We ran DFT-r2SCAN on a Si vacancy with added H near the interface of amorphous SiO2 on amorphous InGaZnO4 (1.8 Å into the amorphous SiO2 from interface 1) (remark: one site in one model; the passivant doesn't stay bonded at the defect; the defect moves or rebonds away from this site; includes a wider rearrangement of the stack; an unsure charge correction; the same calculation in HSE06 missed its lab check) and found that its -1/-3 trap level above the valence band edge of amorphous InGaZnO₄ is 1.25 eV.